{"formula": "In2HfSe3", "sg": "P2_1/m, No. 11", "xc": "r²SCAN+rVV10", "remark": "doubtful: it includes the strain energy of another functional's geometry", "ΔHf [eV atom⁻¹]": -0.92}
{"formula": "BiSb2Te3", "sg": "P-3m1, No. 164", "case": "substitutional nitrogen on the tellurium site (next to 3 Sb), 1 out of 18", "xc": "vdW-DF3-opt1", "remark": "doubtful", "substitution energy [eV]": 2.22}
{"formula": "Sr2RhAgN", "sg": "P4/mmm, No. 123", "xc": "r²SCAN", "a [Å]": 5.408, "c-axis lattice parameter [Å]": 3.797, "crystallographic density Dx [g/cm3]": 5.981, "average nearest-neighbor distance [Å]": 2.502, "Sr–neighbour distance averaged over the 2 closest atoms [Å]": 2.704}
{"formula": "Ti2RhGa3", "sg": "P6_3/mmc, No. 194", "case": "substitutional lead on the gallium site (11-fold site), 1 out of 18", "xc": "r²SCAN", "a [Å]": 4.331, "c-axis lattice parameter [Å]": 11.49, "average distance from the impurity site to the 11 nearest atoms [Å]": 2.905, "change in average atomic volume [%]": 2.062}
{"formula": "NpS2 (001) surface", "sg": "P4/nmm, No. 129", "case": "slab thickness = 22.4 Å", "xc": "PBEsol+SOC", "calculated band gap [eV]": 0.00}
{"formula": "TaNi5 (100) surface", "sg": "C2/m, No. 12", "case": "slab thickness = 15.2 Å", "xc": "r²SCAN", "E_surf [J m-2]": 2.61}
{"formula": "SrIrNiZn", "case": "(11-20) film, about 8 Å thick, with Ru for the outermost Ir", "xc": "r²SCAN", "density of states N(E) averaged over approximately EF ± 0.2 eV [states/eV per atom]": 0.649, "spin polarization near the Fermi level [%]": -22.26, "highest spin moment of any atom [μ_B]": 1.173}
{"formula": "Ca4MgAg5", "sg": "P4/mmm", "xc": "vdW-DF2", "density of states N(E) averaged over approximately EF ± 0.4 eV [states/eV per atom]": 0.579}
{"formula": "Mg3CdZn2S6", "sg": "Cm, No. 8", "xc": "MACE-MPA-0 (machine-learned potential)", "V/N [Å^3/atom]": 22.7}
{"formula": "Zr5N2", "sg": "P-1, No. 2", "case": "substitutional titanium on the zirconium site (site 2 of 3), 1 out of 20", "xc": "GGA-PBEsol", "density of states N(E) averaged over approximately EF ± 0.4 eV [states/eV per atom]": 0.710}
{"formula": "VMoRu (100) surface", "sg": "P4/nmm, No. 129", "case": "slab thickness = 6.0 Å", "xc": "HSEsol", "remark": "doubtful: it includes the strain energy of another functional's geometry", "E_surf [J m-2]": 3.37}
{"formula": "Sr2Pd6CuAg3", "sg": "P-6m2, No. 187", "xc": "MACE-MPA-0 (machine-learned potential)", "bulk modulus B0 [GPa]": 83}
{"formula": "La4RhAg3", "sg": "Pmm2", "xc": "GGA-PBEsol", "remark": "doubtful: the k-mesh, or the interpolation on it, may be too coarse", "a [Å]": 3.965, "lattice parameter b [Å]": 4.817, "c-axis lattice parameter [Å]": 10.99}
{"formula": "AgAuB2O4", "sg": "C2, No. 5", "xc": "BLYP+D3(BJ)", "remark": "doubtful: it relaxed to a cell whose proportions differ from the given one's by over 8%", "V/N [Å^3/atom]": 12.6}
{"formula": "ScZrP2", "sg": "P4/mmm, No. 123", "xc": "r²SCAN+SOC", "density of states N(E) averaged over approximately EF ± 0.4 eV [states/eV per atom]": 0.317}
{"formula": "Nb2Ni (101) surface", "sg": "I4/mcm, No. 140", "case": "slab thickness = 11.4 Å", "xc": "r²SCAN+rVV10", "density of states N(E) averaged over approximately EF ± 0.2 eV [states/eV per atom]": 1.069}